Computed values

r²SCAN+rVV10 predicts that Ba2ScGaTe5 [#36] has an E_f of -1.47 eV per atom.